{"formula": "Bi2IrCoO6", "sg": "P4mm, #99", "xc": "r2SCAN meta-GGA", "net moment [μB/atom]": 0.38}
{"formula": "Tl2NiFeF7", "sg": "Imma, #74", "xc": "r2SCAN meta-GGA", "net moment [μB/atom]": 0.27}
{"formula": "CaMnBi2", "sg": "P4/nmm, #129", "xc": "HSE03", "net moment [μB/atom]": 0.00}
{"formula": "MoReTe4", "sg": "P-6m2, #187", "xc": "r2SCAN meta-GGA", "net moment [μB/atom]": 0.16}
{"formula": "Nb3MoO8", "sg": "Cmmm", "case": "-1% biaxial strain in the (100) plane", "xc": "r2SCAN meta-GGA", "net moment [μB/atom]": 0.22}
{"formula": "Rb2AuVF8", "sg": "Immm, #71", "xc": "r2SCAN meta-GGA", "net moment [μB/atom]": 0.17}
{"formula": "Co2Cu", "sg": "I4/mcm, #140", "xc": "DFT (PBEsol)", "net moment [μB/atom]": 1.12}
{"formula": "C14 TiMn2", "xc": "r2SCAN meta-GGA", "remark": "doubtful", "net moment [μB/atom]": 0.67}